First-principles data

the SiF3-N(SiH3)2 + HCl reaction in water (Si–N bond breaking, silicon nitride cluster model) (reactants plus 3 explicit H2O, preformed etchant complex conc. 1 M, associative mechanism) was studied in ωB97M-V/SMD//B3LYP-D4 (remark: this method missed its lab check), where its G_rel of the reactant complex (RC) at 25 °C, with the infinitely separated reactants set to zero equals 27.5 kJ mol⁻¹, its relative Gibbs energy of TS1 (Si-O formation, 25 °C, separated reactants taken as zero) equals 46.5 kJ mol⁻¹, its free energy of intermediate 1 (adduct) at 25 °C with respect to the separated reactants equals 38.0 kJ mol⁻¹, its Gibbs free energy of the second transition state (H transfer) relative to the separated reactants at 25 °C equals 46.3 kJ mol⁻¹, its G_rel of intermediate 2 (adduct, 25 °C, reference: reactants at infinite separation) equals 42.5 kJ mol⁻¹ and its Gibbs free energy of TS3 (H transfer) relative to the separated reactants at 25 °C equals 53.8 kJ mol⁻¹.
Within rev-vdW-DF2, the H-transfer step from adsorbed HCOO to the Cu(111) surface, HCOO* → CO2* + H* is found to have a length of the breaking C-H bond in the transition state of 1.47 Å, a rigid-slab imaginary frequency at the first-order saddle point, given as a positive number of 527 cm-1, a total net Bader charge of the adsorbed species in the TS geometry of -0.52 e and a ZPE(TS) − ZPE(reactant state) of -0.18 eV.